Simulation summary

| compound | space group | case | functional | remark | net spin moment [Bohr magnetons per atom] |
|---|---|---|---|---|---|
| Cu4MnSe4 | I-42m | (001) surface, 5.6 Å film | HSE06 | - | 0.33 |
| B2 ErZn | - | - | BEEF-vdW | - | 1.19 |
| Li2NiO2 | - | (0001)-oriented film, ~10 Å thick, outermost Li replaced by Ag | HSE12 | - | 0.40 |
| GdP5 | P2_1/m | (001)-oriented surface, t_film = 5.2 Å | PBEsol+SOC | doubtful: the cells may differ in a second way, such as a distortion that only some of them made, so their differences needn't come from the stated change | 1.09 |
| Ir10CoNi | Cm | - | r²SCAN | - | 0.30 |
| Pt4Pd5Zn4 | - | (110)-oriented film, approximately 14 Å thick, indexed in the ordered unit cell, with Ni on the outermost Pt sites | r²SCAN | - | 0.10 |
| MnVB6 | Cm | - | HSE06 | - | 0.21 |
| RbCrF6 | R-3 | - | BLYP | - | 0.12 |
| BaY2NiO5 | Immm | (100)-oriented surface, t_film = 7.5 Å | PBEsol | not the ground state; doubtful: two programs disagree under PBEsol | 0.22 |
| MnCoNi2 | I4/mmm | - | LDA | - | 1.12 |
| FeVO4-IV | - | (001)-oriented surface, t_film = 9.5 Å | HISS | not the ground state | 0.83 |
| CaMn2Sb2 | P-3m1 | (11-20)-oriented surface, t_film = 6.3 Å | LDA | not the ground state | 1.19 |
| HfNbMn2 | Fm-3m | - | optB88-vdW | - | 0.10 |
| Cs2UI5Br | I4mm | - | PBEsol | - | 0.22 |
| La3FeC3 | Cmcm | (110) surface, 13.4 Å film | BLYP | - | 0.08 |
| Ba2AgSi | - | (11-20)-oriented film, approximately 9 Å thick, indexed in the ordered unit cell, with Cu on the outermost Ag sites | r²SCAN | - | 0.00 |
| Ta2Co6B | Fm-3m | (111)-oriented surface, t_film = 16.9 Å | r²SCAN | - | 0.21 |
| IrNi6Ag | P4/mmm | - | PBEsol | doubtful | 0.39 |
| MgCrO3 | R-3 | (10-11)-oriented surface, t_film = 8.2 Å | HSE06 | - | 0.40 |
| Fe4Ni | R-3m | (10-11)-oriented surface, t_film = 8.4 Å | r²SCAN | - | 2.46 |
| NbV2Ga2 | - | (001)-oriented film, ~10 Å thick ({110} of the parent tetragonal lattice), outermost V replaced by Ti | r²SCAN | doubtful | 0.23 |
| VCo4Ga3 | I4/mmm | (100)-oriented surface, t_film = 6.0 Å | PBEsol | - | 0.00 |
| PbMn2Br6 | C2/m | 2D sheet, 1 layer thick | r2SCAN+rVV10 | - | 1.11 |
| BaV2CoO8 | P-3 | (10-10)-oriented surface, t_film = 4.5 Å | HSE06 | - | 0.08 |